Calculations on Pr3Si2O7Cl3 (space group P2_1) with hybrid DFT (HSE06) (remark: 4f levels left out) yield a calculated smallest direct band-gap energy Eg,dir of 6.43 eV.

With DFT (r2SCAN), we obtain for ScIn2Se4 (space group R-3m) a mass per unit volume of 4.98 g/cm3, a decomposition energy (negative if stable) of 106 meV per atom, a cohesive energy Ec of 3.74 eV/atom and a D(EF) of 0.56 per eV per atom.

Calculations on the (010) surface plane of beta-Li2BeSiO4 with band alignment in G0W0 (on r²SCAN's bands) yield an E_vac − E_VBM (G0W0, lowest-energy surface) of 9.19 eV and a depth of the G0W0 quasiparticle conduction band edge below the vacuum level of -0.66 eV.

Calculations on BaAg2Te2 (space group Pnma) with DFT (r2SCAN) yield a magnetization M of 0.0 Bohr magnetons per atom.